DFT-r2SCAN predicts that the Mn_Ta defect (site 2 of 2) in TaIr (Pmma) (site fraction 1/12) has a substitution energy of 0.46 eV.